Calculations on La substituting for Y (8-fold site) in Y5Ge3O in P63/mcm (1 in 20) with HSE06 (remark: doubtful: it includes the strain energy of another functional's geometry) yield a substitutional energy of 0.62 eV.
Calculations on Si-site As (next to 6 Co, 1 Fe and 6 Si) in rhombohedral FeCo₃Si₄ in #146 (substitution level 1/16) with HSE06 (remark: doubtful) yield a substitutional energy of 1.32 eV.
With PET-OMAD-S (machine-learned potential), we obtain for Hg-site Ga in orthorhombic BaHg₂ in #74 (substitution level 1/16) a substitutional energy of 0.16 eV.
With r²SCAN, we obtain for vanadium-site W in cubic V₃Co in #223 (substitution level 1/24) a substitutional energy of 0.50 eV.
With r²SCAN, we obtain for Ni-site Au in hexagonal Y₅NiPb₃ in #193 (substitution level 1/4) a substitutional energy of -0.98 eV.
With vdW-DF-C09, we obtain for Co-site Mn (6-fold site) in hexagonal Co₂Al₅ in #194 (substitution level 1/8) (remark: doubtful: it includes the strain energy of another functional's geometry) a substitutional energy of 1.73 eV.
Calculations on vanadium-site Mg (site 1 of 3) in monoclinic V₅S₈ in #12 (substitution level 1/10) with MACE-MPA-0 (machine-learned potential) yield a substitutional energy of -0.28 eV.
Calculations on Si-site Ga (next to 5 Ni, 2 Pd and 2 Pt) in monoclinic PtPd₂Ni₅Si₄ in #6 (substitution level 1/8) with vdW-DF-cx (remark: doubtful: it includes the strain energy of another functional's geometry) yield a substitutional energy of 0.32 eV.
Calculations on Ca-site Te in alpha-CaF₂ (substitution level 1/8) with PET-OMat-S (machine-learned potential) yield a substitutional energy of 9.46 eV.
Calculations on Ni-site Cu in tetragonal IrRhNi₂Al₄ in #123 (substitution level 1/8) with r²SCAN yield a substitutional energy of 0.79 eV.
With GGA-PBEsol, we obtain for Ge-site In in tetragonal Ni₉Ge₂As in #123 (substitution level 1/8) a substitutional energy of 0.96 eV.
With r²SCAN, we obtain for Al substituting for Ga in Hf5GaSb3 in P63/mcm (1 in 4) a substitutional energy of 0.66 eV.
Calculations on Pb substituting for Mg in MgYAu2 in P63/mmc (1 in 8) with MACE-MPA-0 (machine-learned potential) yield a substitutional energy of 0.68 eV.
With rVV10, we obtain for Hf-site Zr in monoclinic ScHfTe₄ in #10 (substitution level 1/4) a substitutional energy of -0.21 eV.
With HSE06, we obtain for Si-site Ti in CaF2-type CoSi₂ (substitution level 1/16) a substitutional energy of -0.03 eV.
Calculations on Sn substituting for Sb (site 1 of 3) in Ga7As4Sb3 in P1 (1 in 6) with r²SCAN (remark: doubtful) yield a substitutional energy of 0.83 eV.
Calculations on Ru-site Fe in tetragonal BaNiRuGe₂ in #119 (substitution level 1/5) with MACE-MPA-0 (machine-learned potential) yield a substitutional energy of 0.65 eV.
Calculations on Sn-site Ag in chalcopyrite CdSnP₂ in #122 (substitution level 1/8) with r²SCAN+rVV10 (remark: doubtful) yield a substitutional energy of 2.72 eV.
With r²SCAN+SOC, we obtain for W substituting for V (next to 4 Al and 8 V) in V5Al3 in C2/m (1 in 20) (remark: doubtful: it includes the strain energy of another functional's geometry) a substitutional energy of 0.39 eV.
Calculations on P-site Ge (site 2 of 5) in monoclinic SbP₅ in #8 (substitution level 1/30) with rVV10 yield a substitutional energy of 0.03 eV.
Calculations on Na substituting for Sc in ScTe in P63/mmc (1 in 16) with SevenNet-l3i5 (machine-learned potential) yield a substitutional energy of -0.35 eV.
Calculations on W-site vanadium in trigonal Rb₃NaW₂O₈ in #164 (substitution level 1/6) with GGA-PBEsol (remark: doubtful: two programs disagree under PBEsol) yield a substitutional energy of 1.73 eV.
Calculations on Ni-site Cu (site 2 of 3) in monoclinic MgHf₂Ni₉ in #12 (substitution level 1/27) with MACE-MPA-0 (machine-learned potential) yield a substitutional energy of -0.08 eV.
Calculations on Sb substituting for B in wurtzite BP in P63mc (1 in 36) with PET-MAD-S 1.6 (machine-learned potential) yield a substitutional energy of 4.41 eV.
Calculations on Ni-site Zn in tetragonal Sr₂NiWO₆ (substitution level 1/4) with optB88-vdW (remark: doubtful: it includes the strain energy of another functional's geometry) yield a substitutional energy of -1.70 eV.
With GGA-PBEsol, we obtain for Se substituting for Ge (site 1 of 2) in Ge in P43212 (1 in 48) a substitutional energy of 0.61 eV.
Calculations on K-site Cs in cubic KNaTa₂O₆ in #225 (substitution level 1/4) with HSE06 (remark: doubtful: it includes the strain energy of another functional's geometry) yield a substitutional energy of 1.81 eV.
With mBEEF, we obtain for Pt-site Sb in rhombohedral Sr₃ZnPtO₆ in #167 (substitution level 1/4) (remark: doubtful: it includes the strain energy of another functional's geometry) a substitutional energy of -0.74 eV.
Calculations on P-site Ge (site 1 of 2) in triclinic MgSb₂P₂O₁₀ in #1 (substitution level 1/6) with PET-OMat-S (machine-learned potential) yield a substitutional energy of 2.93 eV.
Calculations on Sb-site P (next to 4 Se and 2 Te) in triclinic Bi₄Sb₂Se₄Te₅ in #1 (substitution level 1/4) with HSE06+D3(BJ) yield a substitutional energy of 0.89 eV.
With OFR2, we obtain for P substituting for N in MnCN2 in R-3m (1 in 16) (remark: doubtful: it includes the strain energy of another functional's geometry) a substitutional energy of 2.14 eV.
With HSE06, we obtain for Zn-site As in ZnO (substitution level 1/24) (remark: doubtful: it includes the strain energy of another functional's geometry) a substitutional energy of 3.73 eV.